* Hf2PtSe4S2 (Cm): HSE06+D3 average distance d_avg from S to the 3 nearest atoms 2.510 angstrom
* gamma-TeO₂ (P2₁2₁2₁), As_O defect (next to 1 Te), site fraction 1/16: PBEsol+D3(BJ) cell spin magnetic moment 1 μB, maximum site-projected spin moment 0.372 μB
* VP₂O₇ (P1), S_O defect (site 2 of 4), site fraction 1/28: HSE06 computed largest energy gap near the Fermi level 4.003 eV, computed ε(lowest unoccupied) − ε(highest occupied) 4.003 eV, cell spin magnetic moment 4 μB, maximum site-projected spin moment 0.783 μB
* Cu₂SiSe₄ (I4̄2m): PBEsol K_0 42 GPa